formula & symmetry & case & functional & formation energy with Fermi level at valence band top (charge +3) [eV] & formation energy with Fermi level at valence band top (charge +2) [eV] & formation energy with Fermi level at valence band top (charge +1) [eV] & formation energy with Fermi level at valence band top (charge 0) [eV] & formation energy with Fermi level at valence band top (charge -1) [eV] \\
\hline
La2GaN3 & C2/c & point defect C_{N}, 4e (0, 0.99, 0.25), μ_i from equilibrium with the host's decomposition phases & r2SCAN with HSE06 band edges & -0.15 & 0.90 & 1.79 & 2.39 & 3.43 \\